With HSE06+D3, we obtain for C₄H₇BrINS₂ (space group Cc, #9) (-4.5% uniaxial deformation along [100], cell otherwise fixed) an average nearest-neighbour interatomic distance of 1.388 Å, a minimum distance from S to its nearest neighbors of 1.691 Å and a maximum distance from S to its first-shell neighbors of 1.807 Å.
Calculations on MnZrO₄ (space group P2₁/c, #14) with MACE-MPA-0 (machine-learned potential) yield a min. optical phonon freq. at Γ (imag. as negative) of 67.60 cm⁻¹.